{"formula": "white tin (Sn)", "case": "uniaxial [001] strain of +0.5%", "xc": "DFT-LDA", "mean density of states in a window of roughly ±0.2 eV centred on E_F [states/eV per atom]": 0.489, "mean carrier speed at the Fermi energy [10⁵ m/s]": 12.31, "energy difference ΔE with respect to the unstrained lattice [meV atom⁻¹]": 0.091, "σ (uniaxial, tension positive) [GPa]": 0.416}
{"formula": "Pt2Pd2Cd", "sg": "Immm", "xc": "r²SCAN", "mean density of states in a window of roughly ±0.2 eV centred on E_F [states/eV per atom]": 0.992}
{"formula": "Ra2LaMoO6", "sg": "Fm-3m", "case": "(001) biaxial strain, ε = -1%", "xc": "SCAN+rVV10", "mean density of states in a window of roughly ±0.2 eV centred on E_F [states/eV per atom]": 0.393, "energy difference ΔE with respect to the unstrained lattice [meV atom⁻¹]": 3.309, "direction-averaged in-plane stress σ_ip (positive for tension) [GPa]": -3.123}
{"formula": "LaNi2SbAs", "sg": "Cmcm", "xc": "HSE", "mean density of states in a window of roughly ±0.2 eV centred on E_F [states/eV per atom]": 0.303}